Computed values

A (101̄0)-oriented slab of Pd₆InBi₂ (film thickness ~13 Å, plane indexed on the ordered lattice, Ni replacing the outermost Pd atoms) was studied in hybrid DFT (HSE06), where its work function Φ equals 4.33 eV.

The neutral Ca vacancy (V_Ca) (20-fold site) in monoclinic Ca₃Pt₇Al₂ (No. 12) (36-atom cell, μ_i = μ_i(pure element)) was studied in PET-OMAD-S (machine-learned potential), where its defect formation enthalpy ΔH_f equals 2.55 eV.

Ta2Nb2Ru (I4/mmm) was studied in DFT (PBEsol), where its E_form equals -0.22 eV per atom.

P substituting for In (P_In) in TlSe-type InGaTe₂ (on 1 of 8 sublattice sites) was studied in DFT (PBEsol) (remark: doubtful: the moment doesn't fit the electron count, so bands are partly filled on this k-mesh), where its calculated energy of the lowest unoccupied state relative to the highest occupied state equals 0.000 eV.

Within DFT (r2SCAN), the (112̄0) surface plane of trigonal Zn₂InSb₂ (No. 164) (4.3 Å thin film) is found to have a surface energy γ of 0.37 J m⁻².

The (11-20) surface of Ag4Cu3Al (R3m) (4.2 Å film) was studied in DFT (r2SCAN), where its density of states within about 0.2 eV of the Fermi energy equals 0.413 states/eV per atom.

Lu substituting for Bi (Lu_Bi) in hexagonal Bi₂Si₃O₉ (No. 176) (on 1 of 4 sublattice sites) was studied in DFT (PBEsol), where its unit-cell parameter a equals 6.690 Å, its cell length c equals 9.757 Å, its average nearest-neighbor distance at the 3-coordinate dopant site equals 2.124 Å and its relative variation of the volume per atom equals -1.672 %.

Within DFT (PBEsol), neutral interstitial Pt (Ptᵢ) in rhombohedral Ba₆IrPtAu₂ (No. 146) (30-atom cell, μ_i = μ_i(pure element)) is found to have a defect formation enthalpy ΔH_f of -0.93 eV.

The neutral I vacancy (V_I) (1-fold site) in triclinic MnI₄ (No. 2) (30-site supercell) was studied in hybrid DFT (HSE06), where its calculated energy of the lowest unoccupied state relative to the highest occupied state equals 0.016 eV, its cell spin magnetic moment equals 19 Bohr magnetons and its maximum spin magnetic moment on a single atom equals 4.224 Bohr magnetons.

Cu5Si (P-62m) was studied in PET-OMAD-S (machine-learned potential), where its compression modulus equals 145 GPa.

rhombohedral CoNiCu₂ (No. 160) was studied in DFT (r2SCAN), where its E_form equals 0.04 eV per atom.

The (110) surface plane of cubic MnRhNiAl (No. 216) (6.2 Å thin film) was studied in PET-OMat-S (machine-learned potential), where its surface energy γ equals 1.79 J m⁻².